DFT results

Calculations on a free-standing rutile (P42/mnm) TiO₂(110) slab with 6 cation layers (2×1, bare film, 2 substitutional N on O sites and 1 O vacancy in each 38 Å² cell, dopants in the surface-most cation layer) with r2SCAN on r2SCAN+rVV10 geometries (remark: not checked against measurements) yield a solution energy with NH₃ consumed and H₂O released of 2.473 eV per N and a change in the vacuum level difference across the slab relative to the undoped slab (surface closer to the dopants minus surface farther away) of -0.80 eV.

Calculations on an unsupported 6-cation-layer HfO₂ (111) slab cleaved from the monoclinic P21/c phase (bare, doped with 2 N for O and 1 O vacancy per 49 Å² cell, dopants in the second cation layer) with LDA on r2SCAN+rVV10 geometries (remark: not checked against measurements; includes a lasting rearrangement of the host; includes a move of the O vacancy to the surface) yield a solution energy with NH₃ consumed and H₂O released of 2.911 eV per N and a change in the vacuum level difference across the slab relative to the undoped slab (surface closer to the dopants minus surface farther away) of -0.69 eV.